Ti<sub>3</sub>Si<sub>5</sub>C<sub>8</sub> (Cm), P<sub>Si</sub> center (site 5 of 5), 1/10 substitution
functional: HSE06 hybrid DFT
calculated widest gap near the Fermi level: 1.718 eV
calculated gap between filled and empty levels: 0.000 eV

FeNaP (P4/nmm), (101) face, 6.5-Å-thick slab
functional: DFT (PBEsol)
surface energy: 1.27 J/m²

Pd<sub>4</sub>MoNb (Pmmm), (110) face, 9.0-Å-thick slab
functional: DFT (PBEsol)
density of states within about 0.2 eV of the Fermi level: 0.888 states/eV per atom

AlTaSi, film with its surfaces parallel to the (0001) planes, ca. 11 Å thick
functional: DFT-LDA
work function: 4.22 eV

AlZr<sub>3</sub>C<sub>2</sub> MAX phase (P6<sub>3</sub>/mmc), Ca<sub>Zr</sub> center (6-fold site), 1/18 substitution
functional: DFT (PBEsol)
density of states within about 0.4 eV of the Fermi level: 0.348 states/eV per atom

fergusonite TaLuO<sub>4</sub> (C2/c), Sc<sub>Lu</sub> center, 1/4 substitution
functional: DFT (PBEsol)
calculated widest gap near the Fermi level: 3.800 eV
calculated gap between filled and empty levels: 3.800 eV

Pt5Al (Cmmm)
functional: r2SCAN meta-GGA
formation energy: -0.49 eV per atom

NiI<sub>3</sub> (R-3), 2D slab, N = 2 layers
functional: rVV10
work function: 5.61 eV

B<sub>4</sub>PAs<sub>2</sub>Sb (R3m), (11-20) face, 8.5-Å-thick slab
functional: DFT-LDA
remark: doubtful
calculated smallest direct gap: 0.561 eV

A15 IrV<sub>3</sub>, W<sub>Ir</sub> center, 1/8 substitution
functional: HSE06 hybrid DFT
remark: doubtful: it includes the strain energy of another functional's geometry
substitution energy: 2.44 eV

Mg2NiAg (P4/mmm), neutral Ag-on-Ni antisite, 32-atom cell
functional: r2SCAN meta-GGA
mean outward shift of the defect site's first shell of neighbours: 0.082 Å
largest shift of a host atom: 0.082 Å

CdAtCl (C2)
functional: HSE06 hybrid DFT
calculated band gap: 3.11 eV